We ran DFT (PBEsol) on Ga₂B₄As₃N₃ (P3m1) and found that its E_f is -0.22 eV per atom.

We ran HSEsol+SOC on AgAuIn₄ (P4/mmm) (in the NiAuIn₄ lattice) and found that its computed bandgap energy is 0.00 eV.

When Zr4WCr (P4/mmm) is calculated with LAK, the electronic density of states near the Fermi level (within about 0.2 eV) is 1.062 states/eV per atom, the spin polarisation near the Fermi level is 14.33 % and the largest local magnetic moment (spin contribution) is 3.377 μB.

When BaCu₃O₄ (Cmmm) (+4.5% strain along [001], no Poisson relaxation) is calculated with HSE06 hybrid DFT (remark: doubtful), the computed bandgap energy is 2.63 eV.

We ran DFT-LDA on Mg2SiS4 (I-42m) and found that its E_f is -1.19 eV per atom.

When CoAs (Pnma) is calculated with r²SCAN+rVV10, the electronic density of states near the Fermi level (within about 0.4 eV) is 0.539 states/eV per atom.

We ran DFT-LDA on InSbO₃ (R3m) (external pressure of 1.5 GPa) and found that its static dielectric constant ε0 is 10.5.

When InAl₃N₄ (P3m1) (+1% uniaxial deformation along [0001]) is calculated with r2SCAN meta-GGA (remark: without LO-TO splitting), the highest phonon wavenumber at q = 0 (without LO–TO splitting) is 827 1/cm.